First-principles data

Formula; Space group; System; Method; Remark; Result
HfZrO₄; Pc; Ag_Hf, polar o-phase, layer-ordered Hf/Zr (alternating (001) planes), q = +1, S = 1 state, quasi-C1 symmetry; DD-PBE0 on HSE06 geometries; a lower, rearranged state exists; "total silver spin population 0.07 electrons; total hafnium spin population -0.01 electrons; total oxygen spin population 1.98 electrons; total zirconium spin population -0.04 electrons"
amorphous Ga-Zn-O with Ga:Zn = 1:2; -; O atom (neighbours Ga at 1.85 Å (which has 4 O), Zn at 2.02 Å (4 O), Zn at 2.07 Å (4 O), Zn at 2.15 Å (5 O)), no defects, quench #3, broadening = 1 eV, energy calibrated to expt. ZnO peak; r²SCAN with a full core hole; "such values missed their lab check; a learned potential made the glass"; "O K-edge XANES onset energy at σ = 0.25 Mb 532.51 eV; absorption-weighted mean photon energy ⟨E⟩ at the O K edge from 528 to 548 eV 538.56 eV; position of the 1st of 3 absorption peaks at the O K edge 534.5 eV; O K-edge photoabsorption peak location (no. 2 of 3) 543.0 eV; position of the 3rd of 3 oxygen K-edge X-ray absorption peaks 546.7 eV"
amorphous Ga-Zn-O with Ga:Zn = 2:1; -; "Ga atom (neighbours O at 1.90, 1.92, 1.93, 1.97 and 2.00 Å; nearest metal Zn at 2.96 Å; 3.78 Å from the defect) at an O vacancy (charge +2; the missing O was bonded to 2 Ga and 1 Zn; nearest metals Zn at 1.7 Å, Ga at 2.2 Å, Ga at 2.6 Å, Ga at 3.1 Å and Zn at 3.1 Å)"; HSE06 on r²SCAN geometries; "such values missed their lab check; a learned potential made the glass; includes a lasting rearrangement of the glass"; "C_Q(⁷¹Ga) 17.7 MHz; electric field gradient asymmetry parameter 0.80"
a single Co adatom on one layer of pseudomorphic Ru on Mo(110); -; -; RPBE; "the same calculation in r2SCAN+rVV10 missed its lab check on metal adatoms; the adatom is partly embedded, or the surface buckles under it; probably depends on the cell's size; the added element's arrangement is assumed"; adatom adsorption energy E_ads (gas-phase atom as zero, negative if bound) -3.565 eV